Calculated properties

1. CoNiBeGe (F-43m): r2SCAN formation energy -0.23 eV/atom